Calculations on the (100) surface of In4GaP4As [Imm2] (6.2 Å film) with DFT-PBEsol yield a conduction band minimum below the vacuum level of 4.76 eV. Calculations on orthorhombic barium zinc oxide(100) [Pnma, No. 62] (slab thickness = 14.9 Å) with DFT (LDA) yield a calculated direct gap Eg,dir of 1.514 eV. Calculations on Y4In2O [P21/m] with GAM (remark: doubtful: it includes the strain energy of another functional's geometry) yield a formation enthalpy of -0.85 eV/atom. Calculations on Y2Ir3Zn [R-3m] with BLYP yield a density of electronic states g(E) within roughly 0.4 eV on either side of the Fermi level of 0.686 states/eV per atom. Calculations on aluminum at the magnesium position (13-fold site) in hexagonal intermetallic Mg₆CoSn₂ [P6̄2m, No. 189] (substitution level 1/18) with DFT-r2SCAN yield a density of electronic states g(E) within roughly 0.4 eV on either side of the Fermi level of 0.404 states/eV per atom. Calculations on yttrium at the palladium position in L12 FePd₃ [Pm3̄m, No. 221] (substitution level 1/24) with MACE-MPA-0 (machine-learned potential) yield a ΔE_sub of -0.94 eV. Calculations on La4IrSe2S [P2/m] with r²SCAN+SOC yield a density of electronic states g(E) within roughly 0.4 eV on either side of the Fermi level of 0.637 states/eV per atom. Calculations on tetragonal intermetallic TiTaIr₂(110) [P4/mmm, No. 123] (slab thickness = 6.1 Å) with HISS (remark: doubtful: it includes the strain energy of another functional's geometry) yield an E_surf of 3.15 J/m². Calculations on tetragonal Cu1 O1 P1 U1(100) [P4/nmm, No. 129] (slab thickness = 7.4 Å) with DFT-HSE06 (remark: doubtful: it includes the strain energy of another functional's geometry) yield an E_surf of 1.39 J/m². With DFT-PBEsol, we obtain for a vanadium substitutional in fcc nickel (substitution level 1/27) a ΔE_sub of -1.02 eV. With r²SCAN+D3(BJ)-ATM, we obtain for Ru substituting for Ag in AgInSe2 [R-3m] (1 in 13) a calculated highest occupied to lowest unoccupied eigenvalue gap of 0.000 eV. Calculations on orthorhombic intermetallic Fe₂PdMn₃Ni₉ [Imm2, No. 44] with DFT-PBEsol yield a ρ_calc of 8.981 g/cm³, a mean nearest-neighbour distance of 2.463 Å, a lattice parameter along the a axis of 3.442 Å, a b-axis length of 7.707 Å, a cell parameter along the c axis of 12.70 Å and an avg. distance from Fe to its 12 NNs of 2.504 Å. Calculations on oxygen at the nitrogen position in triclinic Cs1 H2 N1 [P1, No. 1] (substitution level 1/8) with DFT-PBEsol yield a lattice parameter along the a axis of 4.293 Å, a b-axis length of 4.667 Å, a cell parameter along the c axis of 4.699 Å, a ⟨d⟩ from the doped site to its 2 NNs of 0.995 Å and a per-atom volume change ΔV/V0 of 8.159 %. With PBEsol+DMFT, we obtain for a (110) film of NiFe (about 10 Å thick ({110} on the underlying cubic axes), with Mo for the outermost Fe) a long-time d-shell moment in the paramagnet (maximum over sites) of 1.975 μ_B and a largest unscreened (instantaneous) d-shell local moment of 2.453 μ_B. Calculations on trigonal mercury polonide [P3₁21, No. 152] with DFT-HSE06 yield a calculated bandgap of 0.56 eV. Calculations on Nb substituting for U in UO3 [P212121] (1 in 8) with DFT-PBEsol yield a lattice parameter along the a axis of 5.133 Å, a b-axis length of 5.470 Å, a cell parameter along the c axis of 7.336 Å, a ⟨d⟩ from the doped site to its 2 NNs of 1.928 Å and a per-atom volume change ΔV/V0 of -2.458 %.